Calculated properties

Within anisotropic Eliashberg theory in r²SCAN, B2CdMg2 (R-3m, No. 166) (spin-orbit: if heavy) is found to have a superconducting temperature by anisotropic Eliashberg theory in r2SCAN, with any correction for spin-orbit coupling of 14.7 K.

Within anisotropic Eliashberg theory in r²SCAN, Ag3Ga2Al4 (P-3m1) (spin-orbit: if heavy) is found to have a superconducting temperature by anisotropic Eliashberg theory in r2SCAN, with any correction for spin-orbit coupling of 0.7 K.

Within anisotropic Eliashberg theory in r²SCAN, ZrNb2C3 (P4/nmm) (spin-orbit: if heavy) is found to have a superconducting temperature by anisotropic Eliashberg theory in r2SCAN, with any correction for spin-orbit coupling of 16.1 K.

Sc3Tc16ZnZr4 (P3m1, No. 156) (spin-orbit: if heavy) was studied in anisotropic Eliashberg theory in r²SCAN, where its superconducting temperature by anisotropic Eliashberg theory in r2SCAN, with any correction for spin-orbit coupling equals 18.0 K.